Simulation summary

Ta6WC7 (space group No. 12) by DFT-r2SCAN → volume 11.0 Å³ per atom
SnSiGe2Se8 (space group No. 5) by BEEF-vdW → volume 30.5 Å³ per atom